DFT results

## perovskite SrTiO3:Sc,F (1 Sc_Ti + 1 F_O per 4 f.u.), most favorable arrangement found, cell and ions relaxed, space group P1, referred to pseudo-cubic axes a ≤ b ≤ c
PBEsol on r2SCAN+rVV10 geometries results
remark: not checked against measurements
mean Born effective charge of Sr along a: 2.45 e
mean Born effective charge of Sr along b: 2.59 e
mean Born effective charge of Sr along c: 2.55 e
mean Born effective charge of Ti along a: 6.74 e
mean Born effective charge of Ti along b: 5.93 e
mean Born effective charge of Ti along c: 6.41 e